[PET-OMAD-S (machine-learned potential)] BaCaZn (C2/m): formation energy = -0.09 eV per atom